Simulation summary

## MgInAl2Si2 [Pmn21], (100) surface, 6.0 Å film
PBE results
density of states within about 0.2 eV of the Fermi level: 0.244 states/eV per atom

## ordered AlIn$_{0.5}$Ga$_{0.5}$O$_3$ (10-10) surface [P-3m1], 10.9 Å thick
LDA results
surface energy: 1.35 J/m2

## tungsten (110) surface [Im-3m], 6.7 Å thick
PBEsol results
work function: 4.93 eV
measured: work function = 5.1 eV ((110) face, clean metal, UV photoelectron spectroscopy)

## Li$_4$Au$_2$GaAs [Cm]
r2SCAN results
density of states within about 0.4 eV of the Fermi level: 0.217 states/eV per atom

## ordered Sc$_{0.8}$In$_{0.2}$N [Immm], Hf-for-Sc substitution ($\mathrm{Hf_{Sc}}$) (site 2 of 2), with 25% hafnium
PBEsol results
calculated widest gap near the Fermi level: 0.407 eV
calculated gap between filled and empty levels: 0.000 eV

## alpha-calcium hydride (010) surface, 5.3 Å thick
PBEsol results
electron affinity: 1.15 eV

## TiTaNbC$_3$ [I4mm]
PBE results
density of states within about 0.2 eV of the Fermi level: 0.333 states/eV per atom

## In2AlP2Sb [P-3m1], neutral In vacancy, 24-atom cell, from the pure elements
LDA results
defect formation energy: 0.86 eV

## 2H-MoTe2 [P63/mmc], sheet, 3 layers
PBEsol results
mean electron mass: 0.53 m_e

## CuAu-I Al$_{0.5}$In$_{0.5}$As
PET-MAD-S 1.6 (machine-learned potential) results
elastic Debye temperature: 288.6 K

## Ga$_5$N$_2$P$_2$As (11-20) surface [R3m], 5.4 Å thick
LDA results
ionization energy: 5.39 eV

## PdNiSi$_2$, (010) slab, approximately 11 Å thick, indexed in the ordered unit cell, with Ge on the outermost Si sites
PBE results
work function: 4.54 eV